First-principles data

crystal; space group; theory; result
YHfGe₂N₅; #11; r²SCAN; formation energy -0.90 eV/atom
CsV₃Se₂S; #11; r2SCAN+D4; magnetic moment 0.00 μB/atom